First-principles data

1. Au1 Pd3 Sc4 (space group Pm): DFT-r2SCAN average nearest-neighbor distance at the 7-coordinate Sc site 2.829 angstrom